Crystal & Space group & Functional & Magnetization M [μ_B/atom] \\
\hline
Cs$_2$PdTe$_2$ (cesium palladium telluride) & C2/m & HSEsol & 0.00 \\